Calculated properties

- Y3InN (space group Pm-3m, no. 221), +0.75% equibiaxial strain in (001): PET-OMat-S (machine-learned potential) atomic volume 22.6 A^3/atom
- Cd3STe2 (space group Imm2, no. 44), -1% equibiaxial strain in (001): DFT (PBEsol) (remark: without LO-TO splitting) maximum zone-center phonon frequency (no LO-TO splitting) 267 1/cm
- Pd5Au2Cu (space group I4/mmm, no. 139): r2SCAN meta-GGA (remark: doubtful) density of states N(E) averaged over approximately EF ± 0.2 eV 0.783 states/eV per atom
- ordered Cd0.25Hg0.25Zn0.5Se (space group P-42m, no. 111): PBEsol+D3(BJ) (remark: doubtful: the gap is so narrow that the bands may be inverted) direction-averaged hole mass mh (harmonic mean) 0.075 m_e
- Mn3HgS3Te (space group Pmm2): r2SCAN meta-GGA (remark: not the ground state) enthalpy of formation -0.76 eV/atom
- ordered Ti0.4Zr0.6S0.8Se1.2 (space group P3m1, no. 156): r²SCAN+rVV10 Voigt–Reuss–Hill shear modulus 25.10 GPa, VRH Young's modulus 61.31 GPa, elastic constant C11 126.5 GPa, elastic constant C12 27.52 GPa, elastic constant C13 10.15 GPa, elastic constant C33 39.00 GPa
- Cd5HgTe6 (space group P3m1, no. 156): HSE06 hybrid DFT theoretical smallest valence-to-conduction band gap at the same k-point 1.071 eV, direction-averaged hole mass mh (harmonic mean) 0.225 m_e
- Ti4CuZn (space group P4/mmm, no. 123): r2SCAN meta-GGA lattice parameter a 2.952 Å, lattice parameter c 10.77 Å, ρ_calc 5.671 g/cm^3, average nearest-neighbor distance 2.723 Å, Cu–neighbour distance averaged over the 12 closest atoms 2.779 Å
- ordered CaIn1.5Ga0.5Te4 (space group Pm, no. 6), +1.2% equibiaxial strain in (010): DFT (PBEsol) lowest zone-center optical phonon frequency (negative if imaginary) 26.38 1/cm
- W2SnS3Se3 (space group Cm, no. 8), +1.6% equibiaxial strain in (001): r²SCAN50 theoretical E_gap 2.41 eV
- ordered LaPtSb0.5P0.5 (space group P3m1, no. 156): r2SCAN meta-GGA atomic volume 23.5 A^3/atom
- Ag2ZrTeO6 (space group R3, no. 146): r2SCAN meta-GGA (remark: doubtful) direction-averaged hole mass mh (harmonic mean) 2.558 m_e